Task: estimate the PET-MAD-S 1.6+D3(BJ) (machine-learned potential) result for SbGaSe₂Te (R3m, No. 160).
Answer: formation energy from the elements -0.3 eV atom⁻¹